First-principles data

With r²SCAN with semicore states, we obtain for an O atom (bonded to 4 In at 2.14 to 2.26 Å) in amorphous In2O3 (defect-free, melt-quenched sample 3) (remark: such values missed their lab check; a learned potential made the glass) a quadrupole coupling C_Q of ¹⁷O of -2.16 MHz.